Simulation summary

HSE06-D3(BJ) on r²SCAN+rVV10 geometries predicts that a 5-layer stack of WSe2 in AbA BcB CaC BcB AbA stacking (stacking sequence read from the bottom up, capital letters denote anions) (remark: not checked against measurements) has a potential step (top vacuum minus bottom vacuum) of 0.0 mV and an out-of-plane polarization P_2D (positive upward) of 0.000 pC/m.

HSE06-D3(BJ) on r²SCAN+rVV10 geometries gives a parallel bilayer of PtS2 on H-MoTe2 in AbA CaB stacking (anion positions in capital letters, lowest plane first, strained to remove the lattice mismatch) (remark: not checked against measurements) a potential step (top vacuum minus bottom vacuum) of -126.4 mV.

HSE06-D3(BJ) on r²SCAN+rVV10 geometries gives a 5-layer stack of MoS2 in AbA BcB CaC BcB AbA stacking (stacking sequence read from the bottom up, capital letters denote anions) (remark: not checked against measurements) a potential step (top vacuum minus bottom vacuum) of 0.0 mV and an out-of-plane polarization P_2D (positive upward) of 0.000 pC/m.

optB86b-vdW gives an H-type WSe2/MoSe2 heterobilayer with AbA/CbC stacking (bottom/top) (anion positions in capital letters, lowest plane first, strained to remove the lattice mismatch) (remark: not checked against measurements) a potential step (top vacuum minus bottom vacuum) of -38.0 mV, an interlayer shear phonon frequency with the layers treated as rigid of 11.2 cm-1 and an interlayer breathing frequency ωLB in the rigid-layer model of 24.9 cm-1.

optB86b-vdW gives a stack of two α-In2Se3-type Ga2Se3 quintuple layers in the AbBcA BaCcB configuration with their tetrahedrally coordinated sides at the outer surfaces (stacking sequence read from the bottom up, capital letters denote anions) (remark: not checked against measurements) a potential step (top vacuum minus bottom vacuum) of 52.0 mV, an interlayer shear phonon frequency with the layers treated as rigid of 13.2 cm-1, an interlayer breathing frequency ωLB in the rigid-layer model of 22.8 cm-1 and a mean on-site electrostatic potential of the top layer with respect to that of the bottom layer of 49.5 mV.

rev-vdW-DF2 predicts that a bilayer of WSSe (S-W-Se from the bottom) on MoSSe (S-Mo-Se from the bottom) in AbA BcB stacking (anion positions in capital letters, lowest plane first, strained to remove the lattice mismatch) (remark: not checked against measurements) has a potential step (top vacuum minus bottom vacuum) of 1351.4 mV, an interlayer shear phonon frequency with the layers treated as rigid of 18.8 cm-1 and an interlayer breathing frequency ωLB in the rigid-layer model of 30.3 cm-1.

optB86b-vdW gives an antiparallel bilayer of SnS2 in AbC AcB stacking (under a vertical pressure of 1 GPa, sites lettered from the bottom, anions in capitals) (remark: not checked against measurements) a potential step (top vacuum minus bottom vacuum) of 27.6 mV, an interlayer shear phonon frequency with the layers treated as rigid of 24.8 cm-1, an interlayer breathing frequency ωLB in the rigid-layer model of 40.0 cm-1 and a mean on-site electrostatic potential of the top layer with respect to that of the bottom layer of 27.9 mV.

HSE06-D3(BJ) on r²SCAN+rVV10 geometries gives an antiparallel bilayer of PtS2 on HfS2 in AbC CbA stacking (anion positions in capital letters, lowest plane first, strained to remove the lattice mismatch) (remark: not checked against measurements) a potential step (top vacuum minus bottom vacuum) of 74.8 mV.

optB86b-vdW gives a parallel bilayer of GaS on H-MoTe2 in AbA CaaC stacking (anion positions in capital letters, lowest plane first, strained to remove the lattice mismatch) (remark: not checked against measurements) a potential step (top vacuum minus bottom vacuum) of 35.8 mV, an interlayer shear phonon frequency with the layers treated as rigid of 13.6 cm-1 and an interlayer breathing frequency ωLB in the rigid-layer model of 26.8 cm-1.

HSE06-D3(BJ) on r²SCAN+rVV10 geometries predicts that an antiparallel bilayer of HfS2 on H-MoTe2 in AbA BaC stacking (sites lettered from the bottom, anions in capitals, strained to a common lattice) (remark: not checked against measurements) has a potential step (top vacuum minus bottom vacuum) of -31.4 mV.

rev-vdW-DF2 predicts that a bilayer of GaSe-type In2SSe (S-In-In-Se from the bottom) on InSe in AbbA BccB stacking (anion positions in capital letters, lowest plane first, strained to remove the lattice mismatch) (remark: not checked against measurements) has a potential step (top vacuum minus bottom vacuum) of 163.5 mV, an interlayer shear phonon frequency with the layers treated as rigid of 14.0 cm-1 and an interlayer breathing frequency ωLB in the rigid-layer model of 23.8 cm-1.

HSE06-D3(BJ) on r²SCAN+rVV10 geometries predicts that a stack of MoS2, WS2 and WS2 (bottom to top) in AbA BcB AbA stacking (anion positions in capital letters, lowest plane first, strained to remove the lattice mismatch) (remark: not checked against measurements) has a potential step (top vacuum minus bottom vacuum) of 23.0 mV and an out-of-plane polarization P_2D (positive upward) of 0.204 pC/m.